DFT results

formula	space group	method	remark	computed smallest direct gap [eV]
ordered ScIn<sub>0.5</sub>Al<sub>0.5</sub>O<sub>3</sub>	P-6m2	HSE06	-	4.316
LiPO<sub>2</sub>	P3m1	PBE+D3(BJ)	doubtful	2.210